PBEsol + Landauer transport predicts that O at the Σ3 (110) twist grain boundary in bcc Mo (interstitial, 2.37 solute atoms per nm²) (remark: the same calculation in r2SCAN missed its lab check on pure metals' clean boundaries; may not be converged) has a specific resistance added to the clean boundary's of 0.164 fΩ m², a specific resistance of 0.905 fΩ m², a mean electron reflection probability of 52.0 % and a Landauer conductance per area of 0.5745 ×10¹⁵ S/m².